Ti2AlN [P63/mmc], H trapped at a vacancy of Al, H next to 3 Ti
functional: DFT (r2SCAN)
shortest H-Ti interatomic distance: 1.93 Å
off-center displacement of H from the vacancy at the nearest ideal Al site: 1.34 Å

TiAlN2 [I41/amd], interstitial H, most stable site, H next to 2 Ti and 4 N and 2 Al
functional: DFT (r2SCAN)
shortest H-Ti interatomic distance: 1.65 Å
shortest H-N interatomic distance: 1.90 Å
shortest H-Al interatomic distance: 1.96 Å
d(H–nearest ideal Ti site): 1.70 Å